Simulation summary

We ran DFT (PBEsol) on lutetium oxychloride (space group No. 129) and found that its volumetric mass density is 8.012 g/cm3, its average nearest-neighbour interatomic distance is 2.451 Å, its a-axis lattice constant is 3.804 Å, its c-axis length is 6.487 Å and its mean Lu-site bond distance (CN = 4) is 2.195 Å.

We ran DFT (PBEsol) on Mo$_{3}$KS$_{3}$ (space group No. 176) and found that its average volume per atom is 20.7 Å^3/atom.

When ordered Mg$_{0.75}$Zn$_{0.25}$O (space group No. 221) is calculated with MACE-MPA-0 (machine-learned potential), the Debye temperature from elastic constants is 744.5 K.

We ran DFT (PBE) on ordered In$_{0.5}$Ga$_{1.5}$O$_{3}$ (space group No. 8) and found that its average volume per atom is 11.9 Å^3/atom.

We ran r2SCAN meta-GGA on TiZr$_{2}$HfSe$_{8}$ (space group No. 121) and found that its wavenumber of the lowest-lying optical phonon at the Brillouin zone centre (negative if imaginary) is -30.74 1/cm.

We ran DFT (PBE) on V$_{3}$S$_{2}$ (space group No. 155) (keeping the Ni$_{3}$S$_{2}$ lattice) and found that its density of states within about 0.2 eV of the Fermi energy is 1.038 states/eV per atom, its free-carrier plasma energy averaged over all directions is 3.202 eV, its ω$_{p}$ (basal plane) is 2.808 eV, its Drude plasma energy ħω_p along the c axis is 3.872 eV, its directionally averaged resistivity–mean free path product is 11.23 10⁻¹⁶ Ω m² and its resistivity–mean free path product in the basal plane is 14.43 10⁻¹⁶ Ω m².

We ran DFT (PBE) on lead metaantimonate (space group No. 162) (under an applied pressure of 4.5 GPa) and found that its a-axis lattice constant is 5.345 Å, its c-axis length is 5.284 Å, its volumetric mass density is 6.944 g/cm3, its average nearest-neighbour interatomic distance is 2.071 Å, its minimum first-shell distance around O is 2.013 Å and its longest center-to-vertex distance in the O coordination polyhedron is 2.013 Å. Experiment gives PbSb2O6 (PbSb2O6 type, P-31m) at ambient pressure a = 5.3, c = 5.37 Å.

When AlSbFe$_{2}$O$_{6}$ (space group No. 146) is calculated with DFT (PBEsol), the volumetric mass density is 5.630 g/cm3, the average nearest-neighbour interatomic distance is 1.957 Å, the a-axis lattice constant is 5.170 Å, the c-axis length is 13.62 Å and the mean Sb-site bond distance (CN = 6) is 2.222 Å.

We ran r2SCAN meta-GGA on Ta$_{3}$HfC$_{4}$ (space group No. 12) (under biaxial strain of +2% in the (100) plane) and found that its density of states within about 0.2 eV of the Fermi energy is 0.296 states/eV per atom, its strain energy per atom is 17.63 meV atom⁻¹ and its average in-plane normal stress (+ tensile, − compressive) is 12.06 GPa.

When 2H-silicon carbide (B4-type starting model) is calculated with PBE+D3(BJ) (remark: doubtful: it includes the strain energy of another functional's geometry), the ΔE$_{f}$ is -0.29 eV/atom. Measurements on SiC (phase not stated) find a formation enthalpy of -65.3 kJ/mol, or -0.338 eV/atom (298 K).

We ran DFT (PBE) on ZrHfCo$_{4}$Si$_{4}$ (space group No. 12) and found that its density of states within about 0.2 eV of the Fermi energy is 0.554 states/eV per atom.

We ran DFT (PBE) on WZrN$_{2}$ (space group No. 166) and found that its average volume per atom is 11.1 Å^3/atom.